Computed values

FeSi (Pnma), dilute As solute / r2SCAN meta-GGA / dissolution energy of arsenic -0.01 eV / enthalpy of dissolution per As atom at saturation 0.10 eV / As-induced volume change per dopant atom 2.2 Å^3 / enthalpy of solution at saturation relative to that from the pure element 0.11 eV
GeHf (No. 62), dilute-limit As incorporation / r2SCAN meta-GGA / dissolution energy of arsenic -0.06 eV / enthalpy of dissolution per As atom at saturation 0.94 eV / As-induced volume change per dopant atom 1.4 Å^3 / binding energy of the arsenic–vacancy complex 0.40 eV
CoNiSi2 (Pmn21), dilute As solute / r2SCAN meta-GGA / dissolution energy of arsenic 0.27 eV / enthalpy of dissolution per As atom at saturation 0.43 eV / As-induced volume change per dopant atom 3.1 Å^3 / enthalpy of solution at saturation relative to that from the pure element 0.17 eV
MnP-type PtGe (Pnma), dilute As solute / r2SCAN meta-GGA / dissolution energy of arsenic 0.03 eV / enthalpy of dissolution per As atom at saturation 0.75 eV / As-induced volume change per dopant atom 2.0 Å^3 / enthalpy of solution at saturation relative to that from the pure element 0.72 eV